{"compound": "BaSr2Bi2", "space_group": "P-3m1", "method": "r²SCAN+rVV10", "average Bader charge of Ba [e]": 1.31, "average Bader charge of Sr [e]": 1.35, "average Bader charge of Bi [e]": -2.01}
{"compound": "CaSn2O5", "space_group": "P-1", "method": "r²SCAN", "average Bader charge of Ca [e]": 1.61, "average Bader charge of Sn [e]": 2.55, "average Bader charge of O [e]": -1.34}
{"compound": "Sr3Mg2", "space_group": "P4/mbm", "method": "r²SCAN", "average Bader charge of Sr [e]": 1.02, "average Bader charge of Mg [e]": -1.54}
{"compound": "Ir6Ga5Al", "space_group": "Immm", "method": "r²SCAN", "average Bader charge of Ir [e]": -1.11, "average Bader charge of Ga [e]": 0.88, "average Bader charge of Al [e]": 2.26}
{"compound": "Li8GdO6", "space_group": "R-3", "method": "r²SCAN", "average Bader charge of Li [e]": 0.88, "average Bader charge of Gd [e]": 2.08, "average Bader charge of O [e]": -1.52}
{"compound": "Ag5NiCl12", "space_group": "C2/m", "method": "r²SCAN+U+rVV10", "average Bader charge of Ag [e]": 0.84, "average Bader charge of Ni [e]": 1.17, "average Bader charge of Cl [e]": -0.45}
{"compound": "LaYFe2Si4", "space_group": "Pm", "method": "r²SCAN", "average Bader charge of La [e]": 1.41, "average Bader charge of Y [e]": 1.67, "average Bader charge of Fe [e]": -0.43, "average Bader charge of Si [e]": -0.56}
{"compound": "InSbSe", "space_group": "Pm", "method": "r²SCAN+rVV10", "average Bader charge of In [e]": 0.84, "average Bader charge of Sb [e]": -0.04, "average Bader charge of Se [e]": -0.79}